First-principles data

Nb at the (10-13)[1-210] symmetric tilt grain boundary of hcp Ru, most stable site, one solute atom per 0.67 nm² | r2SCAN meta-GGA | minimum Nb-Ru distance from the solute: 2.73 Å | Bader charge of the niobium solute: 1.33 e | Voronoi polyhedral volume of the Nb solute atom: 15.2 Å³